Calculated properties

gas-phase reaction Rh(C2H4)2(acac) → Rh(C2H4)(acac) + C2H4, acac: acetylacetonate by RPBE//PBE0-D3(BJ) (remark: not checked against measurements) → molar reaction enthalpy at 298 K 130.8 kJ/mol
gas-phase addition reaction of OsO4 with HCHO giving OsO2(HCOO)(OH) by CCSD(T)//ωB97X-D3(BJ) (remark: not checked against measurements) → ΔH of reaction at 298 K -126.7 kJ/mol
the gas-phase reaction SiI3CH2CHCH2 → CH2CHCH2 + SiI3 by ωB97M-V//PBE0-D3(BJ) (remark: not checked against measurements) → molar reaction enthalpy at 298 K 292.2 kJ/mol
gas-phase reaction Ru(C2H5)Cp(CO)2 + Si(OH)4 → Ru(OSi(OH)3)(C2H5)(CO)2 + CpH, second reactant: a molecular model of a silanol, in a model with no Si-H; surface modeled: silica by PW6B95-D3(BJ)//ωB97X-D3(BJ) (ωB97X-V for some structures) (remark: not checked against measurements; the new group bends back onto the metal, which a surface may not allow) → ΔH of reaction at 298 K 126.9 kJ/mol
the gas-phase ligand exchange Zn(C2H5)2 + BH3 → ZnH(C2H5) + BH2CH2CH3 by ωB97M-V//ωB97X-D3(BJ) (remark: not checked against measurements) → ΔH of reaction at 298 K -43.0 kJ/mol, ΔG of reaction at 100 °C and 1 bar -51.7 kJ/mol, ΔG of reaction at 200 °C and 1 bar -54.8 kJ/mol, ΔG of reaction at 300 °C and 1 bar -58.0 kJ/mol, ΔG of reaction at 400 °C and 1 bar -61.3 kJ/mol
gas-phase oxidative addition Ru(CH3)Cp(CO) + HCl → RuH(CH3)CpCl(CO) by PBE0-D3(BJ)//ωB97X-D3(BJ) (remark: the same calculation in ωB97M-V missed its lab check on transition metals' reaction enthalpies; a species has a lower, rearranged form) → ΔH of reaction at 298 K -98.7 kJ/mol
gas-phase addition reaction of MoO2I2 with CH3OH giving Mo(OHCH2O)(OH)I2 by CCSD(T)//ωB97X-D3(BJ) (remark: not checked against measurements) → ΔH of reaction at 298 K 46.0 kJ/mol
gas-phase reaction CH3C(CH3)O → CH3CO + CH3 by rev-vdW-DF2//PBE0-D3(BJ) → molar reaction enthalpy at 298 K 343.4 kJ/mol
the gas-phase ligand exchange Nb(CH3)3Cl2 + SiH2Cl2 → Nb(CH3)2Cl3 + SiH2ClCH3 by CCSD(T)//ωB97X-D3(BJ) (remark: not checked against measurements) → ΔH of reaction at 298 K -64.6 kJ/mol
gas-phase reaction Ta(NtBu)(NMe2)3 → Ta(NtBu)H(NMe2)2 + MeN=CH2 by CCSD(T)//PBE0-D3(BJ) (remark: not checked against measurements) → enthalpy change of the reaction at 298 K 183.6 kJ/mol
the gas-phase insertion Al(CH3CH(CH3)O)(CH3)2 + SiCl2 → Al(CH3CH(CH3)O)(SiCl2CH3)(CH3) by r2SCAN-D4//ωB97X-D3(BJ) → ΔH of reaction at 298 K -167.7 kJ/mol
gas-phase reaction Rh(allyl)3 + H2 → Rh(allyl)2H + propene by r2SCAN-D4//PBE0-D3(BJ) (remark: not checked against measurements) → enthalpy change of the reaction at 298 K 18.5 kJ/mol
gas-phase reaction Al(CH2CHCH2)I2 → AlI2 + CH2CHCH2 by CCSD(T)//PBE0-D3(BJ) (remark: not checked against measurements; the program warned about an electronic state) → molar reaction enthalpy at 298 K 267.4 kJ/mol
the gas-phase reaction SeBr2 + H2O → SeBr(OH) + HBr by ωB97M-V//PBE0-D3(BJ) (remark: not checked against measurements) → enthalpy change of the reaction at 298 K 59.7 kJ/mol, Gibbs free energy of reaction at 298 K and 1 bar 59 kJ/mol, Gibbs free energy of reaction at 500 K and 1 bar 58 kJ/mol, Gibbs free energy of reaction at 700 K and 1 bar 56 kJ/mol
gas-phase reaction La(iPr-amd)3 + H2O → La(OH)(iPr-amd)2 + HiPr-amd, iPr-amd: N,N'-diisopropylacetamidinato by ωB97M-V//PBE0-D3(BJ) (remark: not checked against measurements) → enthalpy change of the reaction at 298 K 26.9 kJ/mol, Gibbs free energy of reaction at 298 K and 1 bar 2 kJ/mol, Gibbs free energy of reaction at 500 K and 1 bar -16 kJ/mol, Gibbs free energy of reaction at 700 K and 1 bar -34 kJ/mol
gas-phase reaction CH3CH(CH3)CHC(CH3)CH3 → Hdmpd + H2, Hdmpd: 2,4-dimethyl-1,3-pentadiene by r2SCAN-D4//PBE0-D3(BJ) (remark: not checked against measurements) → molar reaction enthalpy at 298 K 113.5 kJ/mol